DFT results

## SiO2 [P6422], +4.5% biaxial strain in the (0001) plane
non-SCC DFTB (tight binding) results
lowest optical phonon at the zone centre (negative if imaginary): 66.31 cm⁻¹

## LaYTa2O8 [C2]
DFT-PBEsol results
hole mass (harmonic mean over directions): 2.002 m_e
shear modulus (Hill average): 68.45 GPa
Young's modulus (Hill average): 178.6 GPa
Poisson's ratio (Hill average): 0.305
longitudinal speed of sound in a polycrystal: 5.603 km/s

## NbTa [P4/mmm], on the lattice of HfTa
MACE-MPA-0 (machine-learned potential) results
lowest optical phonon at the zone centre (negative if imaginary): 83.59 cm⁻¹

## orthorhombic VCs<sub>2</sub>O<sub>3</sub>F [Pnma]
PBE+U results
lattice constant a: 8.703 Å
lattice constant b: 6.635 Å
lattice constant c: 11.50 Å